Computed values

## MoWS4, Mo_W^× defect in a sheet, 36-atom cell
r²SCAN results
electron affinity: 4.31 eV

## Cu3AlIn2O6 in C2/m, (010) surface, 14.2 Å film
PBEsol results
electron affinity: 3.81 eV